orthorhombic CaRhO3 [Cmcm] | MACE-MPA-0 (machine-learned potential) | volume: 11.5 Å³ per atom
WMo3Cu2Al10 [Cmmm], neutral Al vacancy (next to 6 Al, 2 Cu, 3 Mo and 1 W), 32-atom cell, from the pure elements | r2SCAN meta-GGA | defect formation energy: 3.30 eV
Mg2Rh3Si [Cmmm], (010) surface, 19.0 Å film | r2SCAN+SOC | surface energy: 1.90 J/m²
monoclinic Nb2W8Mo [C2/m], (001) slab, slab thickness = 20.5 Å | HSE06 hybrid DFT | density of states within about 0.2 eV of the Fermi level: 0.461 states/eV per atom
tetragonal MoCu [P4/mmm], W incorporated on the Mo sublattice, 1 out of 16 | rev-vdW-DF2 | density of states within about 0.4 eV of the Fermi level: 0.673 states/eV per atom
monoclinic Hf2TiS5Se [Cm], atomically thin sheet, 1L | rVV10 | ionization potential: 6.11 eV
orthorhombic Ti2TaAl3 [Cmmm] | HISS | calculated band gap: 0.00 eV
hexagonal Mg2Cu3P [P63/mmc], (10-10) slab, slab thickness = 4.3 Å | GGA-PBEsol | surface energy: 1.23 J/m²